HSE gives As on Ge's site next to Si on Ge's site in rutile GeO2 (space group P42/mnm) (charge 0, spin 1/2, about C2v symmetry, nucleus: Ge with 6 O at 1.87 to 1.92 Å, 2.93 Å from the atom with the most spin) (remark: this charge is never the stable one; the sign means little, as η is near 1) a quadrupole coupling eQVzz/h of ⁷³Ge of 17.9 MHz and a field-gradient asymmetry η of 0.95.